| compound | space group | system | method | result |
|---|---|---|---|---|
| Sr2Cu2TiSe5 | C2/m, no. 12 | - | MACE-MPA-0 (machine-learned potential) | lowest optical phonon at the zone centre (negative if imaginary) -78.95 cm⁻¹ |
| Rh2O3(II)-type In2O3 | - | +3% (010) biaxial strain | PET-OMat-S (machine-learned potential) | lowest optical phonon at the zone centre (negative if imaginary) 84.37 cm⁻¹ |
| NiBiTe | Pmn2_1, no. 31 | - | SevenNet-0 (machine-learned potential) | lowest optical phonon at the zone centre (negative if imaginary) 35.74 cm⁻¹ |
| Ba2Ga2TaNbO10 | P-1 | - | GGA-PBEsol | lowest optical phonon at the zone centre (negative if imaginary) 56.16 cm⁻¹; mean electronic relative permittivity 4.527; long-wavelength refractive index (mean over directions) 2.128 |
| ordered GeS0.5Te0.5 | I-42d, no. 122 | - | r²SCAN | lowest optical phonon at the zone centre (negative if imaginary) -100.5 cm⁻¹ |
| Ti4NiZn | P4/mmm, no. 123 | - | PET-OMat-S (machine-learned potential) | lowest optical phonon at the zone centre (negative if imaginary) 118.7 cm⁻¹ |
| Bi2OS2 | C2/m | - | r2SCAN+D3(BJ) | lowest optical phonon at the zone centre (negative if imaginary) 33.55 cm⁻¹ |
| Ba3SrHf4O12 | Amm2, no. 38 | +1.2% (001) biaxial strain | r²SCAN | lowest optical phonon at the zone centre (negative if imaginary) -42.26 cm⁻¹; mean electronic relative permittivity 4.264; long-wavelength refractive index (mean over directions) 2.065 |